Calculated properties

AlPtCaSr (R3m) / PBEsol / lowest optical phonon at the zone centre (negative if imaginary) 78.12 cm⁻¹ / resistivity from phonons at 300 K (in the basal plane) 31.38 μΩ cm / resistivity from phonons at 300 K (along c) 41.79 μΩ cm / electron-phonon coupling constant λ 0.623 / electrons' mean free path at 300 K 5.249 nm
In3Ru (P42/mnm) / PET-MAD-S 1.6 (machine-learned potential) / lowest optical phonon at the zone centre (negative if imaginary) 56.56 cm⁻¹
AlGaLi2Se2S2 (C2), using the Li2InAlSe2S2 cell parameters / MACE-MPA-0 (machine-learned potential) / lowest optical phonon at the zone centre (negative if imaginary) 91.38 cm⁻¹
Al4PAsSb2 (R3m), [1-100], [11-20] shear strain component = +2.4% / r2SCAN / lowest optical phonon at the zone centre (negative if imaginary) 46.87 cm⁻¹
AuSr2 (Pnnm), biaxially strained by +2.4% in the (010) plane, cell otherwise fixed / PET-MAD-S 1.6 (machine-learned potential) / lowest optical phonon at the zone centre (negative if imaginary) 30.37 cm⁻¹
Cd2Zn3S2Te3 (R3m) / PET-MAD-S 1.6 (machine-learned potential) / lowest optical phonon at the zone centre (negative if imaginary) 24.37 cm⁻¹ / mean lattice thermal conductivity at 300 K 3.268 W/(m K) / lattice thermal conductivity across the c axis at 300 K 3.738 W/(m K) / lattice thermal conductivity along the c axis at 300 K 2.326 W/(m K) / mean lattice thermal conductivity at 300 K with a single isotope of each element 3.324 W/(m K)
nickel disulfide (P-3m1) / r2SCAN+D3(BJ) / lowest optical phonon at the zone centre (negative if imaginary) 252.5 cm⁻¹
distrontium cuprate (Immm), -1% [001] uniaxial strain / r2SCAN / lowest optical phonon at the zone centre (negative if imaginary) 121.8 cm⁻¹
MgLuPO (R-3m) / MACE-MPA-0 (machine-learned potential) / lowest optical phonon at the zone centre (negative if imaginary) 77.73 cm⁻¹
AuSr2O2Cl (R-3m), using the Sr2AuO2Br cell parameters / r2SCAN+D3(BJ) / lowest optical phonon at the zone centre (negative if imaginary) 50.08 cm⁻¹ / mean electronic relative permittivity 3.474 / long-wavelength refractive index (mean over directions) 1.864 / birefringence (extraordinary less ordinary index) -0.023
CrHfSi2C4 (P3m1), using the HfTaSi2C4 cell parameters / HSE06 / lowest optical phonon at the zone centre (negative if imaginary) 63.70 cm⁻¹
moncheite (platinum ditelluride), -1% [11-20] uniaxial strain / LDA / lowest optical phonon at the zone centre (negative if imaginary) 101.5 cm⁻¹
TlRbS (P3m1) / PBEsol / lowest optical phonon at the zone centre (negative if imaginary) 63.96 cm⁻¹ / mean lattice thermal conductivity at 300 K 1.135 W/(m K) / lattice thermal conductivity across the c axis at 300 K 1.248 W/(m K) / lattice thermal conductivity along the c axis at 300 K 0.908 W/(m K) / mean lattice thermal conductivity at 300 K with a single isotope of each element 1.137 W/(m K)
ZnCoSr2O2Se2 (P3m1) / CHGNet 0.3.0+D3(BJ) (machine-learned potential) (remark: not the ground state) / lowest optical phonon at the zone centre (negative if imaginary) 52.09 cm⁻¹
CuSr2Ge (Amm2) / PBEsol / lowest optical phonon at the zone centre (negative if imaginary) 68.56 cm⁻¹ / electron-phonon coupling constant λ 0.343 / electrons' mean free path at 300 K 5.436 nm
GaMnGe (P4/nmm), [110], [001] shear strain component = +2.25% / PET-OMat-S (machine-learned potential) / lowest optical phonon at the zone centre (negative if imaginary) 85.06 cm⁻¹
In4SSe3Te2 (R3m) / r2SCAN+D3(BJ) / lowest optical phonon at the zone centre (negative if imaginary) -62.26 cm⁻¹
Cu2ZnSiS4 (Pc), +1.5% biaxial strain in the (001) plane / r2SCAN / lowest optical phonon at the zone centre (negative if imaginary) 71.21 cm⁻¹ / mean electronic relative permittivity 6.742 / long-wavelength refractive index (mean over directions) 2.596
cesium magnesium tribromide (P63/mmc) / HSE06 / lowest optical phonon at the zone centre (negative if imaginary) 25.33 cm⁻¹
GaNaSTe (Cc) / HSE06 / lowest optical phonon at the zone centre (negative if imaginary) 45.32 cm⁻¹
Ag2Se (Cmcm) / PBEsol / lowest optical phonon at the zone centre (negative if imaginary) 40.94 cm⁻¹
CuPdAsO (P4/nmm) / PBEsol / lowest optical phonon at the zone centre (negative if imaginary) 29.13 cm⁻¹
Al2Ga2N3P (Cmm2), biaxially strained by +1.5% in the (001) plane, cell otherwise fixed / r2SCAN / lowest optical phonon at the zone centre (negative if imaginary) 154.0 cm⁻¹
In2Ga3AlAs6 (P-4m2) / r2SCAN / lowest optical phonon at the zone centre (negative if imaginary) 45.66 cm⁻¹ / mean lattice thermal conductivity at 300 K 17.95 W/(m K) / lattice thermal conductivity across the c axis at 300 K 20.65 W/(m K) / lattice thermal conductivity along the c axis at 300 K 12.53 W/(m K) / mean lattice thermal conductivity at 300 K with a single isotope of each element 18.08 W/(m K)
Al2GaN3 (P3m1), under 1.5 GPa / r2SCAN / lowest optical phonon at the zone centre (negative if imaginary) 149.6 cm⁻¹ / mean lattice thermal conductivity at 300 K 147.7 W/(m K) / lattice thermal conductivity across the c axis at 300 K 176.6 W/(m K) / lattice thermal conductivity along the c axis at 300 K 90.04 W/(m K) / mean lattice thermal conductivity at 300 K with a single isotope of each element 156.7 W/(m K)
CoWF6 (R-3) / PET-OMat-S (machine-learned potential) / lowest optical phonon at the zone centre (negative if imaginary) 93.21 cm⁻¹
Ba2TlInBr5Cl (P1), on the lattice of Sr2TlInBr5Cl / PBEsol / lowest optical phonon at the zone centre (negative if imaginary) 20.60 cm⁻¹ / mean electronic relative permittivity 3.853 / long-wavelength refractive index (mean over directions) 1.963
In2Al5As4Bi3 (R3m), -1.6% uniaxial strain along [1-100] / r2SCAN / lowest optical phonon at the zone centre (negative if imaginary) 17.03 cm⁻¹
BeCs4As2 (R-3m) / r2SCAN / lowest optical phonon at the zone centre (negative if imaginary) 31.79 cm⁻¹ / mean electronic relative permittivity 4.564 / long-wavelength refractive index (mean over directions) 2.136
TiN (P-62m), on the lattice of TiO / r2SCAN / lowest optical phonon at the zone centre (negative if imaginary) 188.7 cm⁻¹
Sn2CGe (P-4m2) / PBEsol / lowest optical phonon at the zone centre (negative if imaginary) 39.32 cm⁻¹
GaV3O6 (R3) / r2SCAN / lowest optical phonon at the zone centre (negative if imaginary) -317.1 cm⁻¹